Calculated properties

compound; system; method; remark; oxygen K-edge absorption threshold shift ΔE relative to the same atom in the absence of the defect [eV]; O K-edge XANES centroid shift (same atom, with defect minus without) [eV]
a-Ga-Zn-O (cation ratio Ga:Zn = 1:1); "O atom (neighbours Ga at 1.83 Å (which has 4 O), Zn at 1.94 Å (4 O), Zn at 2.01 Å (5 O); 1.5 Å from the defect) at an O vacancy (charge +2; the missing O was bonded to 4 Zn; nearest metals Zn at 1.8 Å, Zn at 2.1 Å, Zn at 2.4 Å, Zn at 2.5 Å and Ga at 3.0 Å)"; r2SCAN with half a core hole; "such values missed their lab check; a learned potential made the glass"; 0.00; 0.26
a-Ga₂O₃; "O atom (neighbours Ga at 1.75 Å (which has 3 O), Ga at 1.81 Å (4 O); 2.66 Å from the defect) at an O vacancy (charge +2; the missing O was bonded to 3 Ga; nearest metals Ga at 2.4 Å, Ga at 2.5 Å, Ga at 2.7 Å, Ga at 3.1 Å and Ga at 3.7 Å)"; LAK with a full core hole on r2SCAN geometries; "such values missed their lab check; a learned potential made the glass; includes a lasting rearrangement of the glass"; -2.58; -0.47
a-InGaZnO₄ obtained at a quenching rate of 3 K ps⁻¹; "O atom (of a hydroxyl; neighbours Ga at 1.88 Å (which has 4 O), In at 2.18 Å (6 O); H at 0.997 Å; 1.0 Å from the defect) at interstitial H (charge +1; as a hydroxyl; nearest metals Ga at 2.3 Å, In at 2.5 Å, In at 2.8 Å, In at 3.1 Å and Zn at 3.2 Å)"; r2SCAN with half a core hole; "such values missed their lab check; a learned potential made the glass"; 1.69; 1.62
non-crystalline In–Ga–Zn oxide with [In]:[Ga]:[Zn] = 1:3:2; "O atom (of a hydroxyl; neighbours Ga at 1.91 Å (which has 4 O), Ga at 1.94 Å (5 O); H at 0.997 Å; 1.0 Å from the defect) at interstitial H (charge +1; as a hydroxyl; nearest metals Ga at 2.4 Å, Ga at 2.5 Å, Ga at 2.5 Å, Zn at 2.6 Å and In at 3.1 Å)"; r2SCAN with half a core hole; "such values missed their lab check; a learned potential made the glass"; 1.78; 1.42